Hf₂BSb (P6₃/mmc) / DFT (r2SCAN) / weight gain in the first step of magnesium uptake 3.5 %